amorphous phase of In-Ga-Zn-O with 1:1:2 cation stoichiometry, Zn atom (bonded to 4 O; 3.83 Å from the defect) at interstitial H (charge -1; as H on metal; nearest metals Zn at 1.6 Å, In at 1.9 Å, Ga at 2.5 Å, Ga at 3.0 Å and Ga at 3.4 Å) by DFT-r2SCAN (remark: such values missed their lab check; a learned potential made the glass; usually not the lowest form at this charge; includes a lasting rearrangement of the glass) => C_Q(⁶⁷Zn) -9.2 MHz, asymmetry parameter η of the electric field gradient tensor 0.76
(111) CaF$_{2}$, reaction Ca* + 2 F* + H(Me2amd)(g) → Ca vacancy + CaF(Me2amd)(g) + HF(g) (Me2amd = N,N'-dimethylacetamidinate) at a top Ca atom (originally bonded to 7 F), cell area 1.52 nm² by r2SCAN+rVV10 (remark: this method missed its lab check on which materials etch) => net reaction energy per atom removed 6.81 eV